Simulation summary

At the PBEsol level, the (001) surface of MnAlSi (P4/nmm) (11.4 Å film) shows a theoretical electronic band gap of 0.0 eV.